[scalar-relativistic MP2] isolated Ne⁰–Ca⁰ atom pair, classical trajectories on the repulsive branch of the lowest potential curve found, at the stated c.m. energy (remark: not checked against measurements): momentum-transfer cross section at 100 eV = 2.63 Å², momentum-transfer cross section at 300 eV = 1.39 Å², momentum-transfer cross section at 1000 eV = 0.653 Å², momentum-transfer cross section at 3000 eV = 0.265 Å²
[scalar-relativistic Hartree-Fock] isolated S⁰–In⁰ atom pair, classical trajectories on the repulsive branch of the lowest potential curve found, at the stated c.m. energy (remark: not checked against measurements; the basis may hold a barely bound electron too tightly): momentum-transfer cross section at 3000 eV = 0.624 Å²
[scalar-relativistic LDA] isolated Sc⁰–Pb⁰ atom pair, classical trajectories on the repulsive branch of the lowest potential curve found, at the stated c.m. energy (remark: not checked against measurements): momentum-transfer cross section at 100 eV = 4.93 Å², momentum-transfer cross section at 300 eV = 3.01 Å², momentum-transfer cross section at 1000 eV = 1.62 Å², momentum-transfer cross section at 3000 eV = 0.853 Å²
[scalar-relativistic MP2] isolated Na⁰–Ba⁰ atom pair, classical trajectories on the repulsive branch of the lowest potential curve found, at the stated c.m. energy (remark: not checked against measurements; less sure, as one determinant describes the pair poorly): momentum-transfer cross section at 100 eV = 4.01 Å², momentum-transfer cross section at 300 eV = 2.26 Å², momentum-transfer cross section at 1000 eV = 1.14 Å², momentum-transfer cross section at 3000 eV = 0.530 Å²
[scalar-relativistic CCSD(T)] isolated Mg⁰–Sr⁰ atom pair, classical trajectories on the repulsive branch of the lowest potential curve found, at the stated c.m. energy (remark: not checked against measurements; less sure, as one determinant describes the pair poorly): momentum-transfer cross section at 100 eV = 3.83 Å², momentum-transfer cross section at 300 eV = 2.03 Å², momentum-transfer cross section at 1000 eV = 0.984 Å², momentum-transfer cross section at 3000 eV = 0.449 Å²
[scalar-relativistic PBE0] isolated He⁰–Zn⁰ atom pair, classical trajectories on the repulsive branch of the lowest potential curve found, at the stated c.m. energy (remark: not checked against measurements): momentum-transfer cross section at 100 eV = 1.25 Å², momentum-transfer cross section at 300 eV = 0.585 Å², momentum-transfer cross section at 1000 eV = 0.229 Å², momentum-transfer cross section at 3000 eV = 0.0831 Å²
[scalar-relativistic Hartree-Fock] isolated Rh⁰–Hg⁰ atom pair, classical trajectories on the repulsive branch of the lowest potential curve found, at the stated c.m. energy (remark: not checked against measurements): momentum-transfer cross section at 100 eV = 5.66 Å², momentum-transfer cross section at 300 eV = 3.61 Å², momentum-transfer cross section at 1000 eV = 2.09 Å², momentum-transfer cross section at 3000 eV = 1.18 Å²
[scalar-relativistic CCSD(T)] isolated Sb⁰–La⁰ atom pair, classical trajectories on the repulsive branch of the lowest potential curve found, at the stated c.m. energy (remark: not checked against measurements; less sure, as one determinant describes the pair poorly): momentum-transfer cross section at 1000 eV = 2.15 Å², momentum-transfer cross section at 3000 eV = 1.14 Å²
[scalar-relativistic CCSD(T)] an isolated pair of neutral Ni and Te atoms, lowest electronic state found, classical scattering by the repulsive part of the potential, by centre-of-mass energy (remark: not checked against measurements; less sure, as one determinant describes the pair poorly): momentum-transfer cross section at 100 eV = 4.32 Å²
[scalar-relativistic MP2] isolated Al⁰–Se⁰ atom pair, classical trajectories on the repulsive branch of the lowest potential curve found, at the stated c.m. energy (remark: not checked against measurements): momentum-transfer cross section at 100 eV = 3.31 Å², momentum-transfer cross section at 300 eV = 1.89 Å²
[scalar-relativistic CCSD(T)] an isolated pair of neutral Cr and Rh atoms, lowest electronic state found, classical scattering by the repulsive part of the potential, by centre-of-mass energy (remark: not checked against measurements; less sure, as one determinant describes the pair poorly): momentum-transfer cross section at 100 eV = 3.66 Å², momentum-transfer cross section at 300 eV = 2.38 Å², momentum-transfer cross section at 1000 eV = 1.36 Å², momentum-transfer cross section at 3000 eV = 0.717 Å²
[scalar-relativistic MP2] isolated Mg⁰–Ga⁰ atom pair, classical trajectories on the repulsive branch of the lowest potential curve found, at the stated c.m. energy (remark: not checked against measurements): momentum-transfer cross section at 100 eV = 2.94 Å², momentum-transfer cross section at 300 eV = 1.74 Å², momentum-transfer cross section at 1000 eV = 0.843 Å², momentum-transfer cross section at 3000 eV = 0.386 Å²